Computed values

optPBE-vdW run on Ti15Te10Br2 (space group P-1), two widely spaced dopants finished: electronic density of states near the Fermi level (within about 0.4 eV) = 0.833 states/eV per atom
BEEF-vdW run on Mn11Si5 (space group Pm-3m), neutral manganese vacancy (next to 8 Mn), 32 atoms/cell finished: electronic density of states near the Fermi level (within about 0.4 eV) = 0.831 states/eV per atom, spin polarization around the Fermi energy = -3.04 %, total magnetic moment per cell = 23.8 μ_B, largest local magnetic moment (spin contribution) = 2.094 μ_B
PBEsol run on Nb4WC2N3 (space group P3m1) finished: electronic density of states near the Fermi level (within about 0.4 eV) = 0.334 states/eV per atom
r2SCAN+rVV10 run on NiB (space group Cmcm), F substituting for B, 1 in 12 finished: electronic density of states near the Fermi level (within about 0.4 eV) = 0.346 states/eV per atom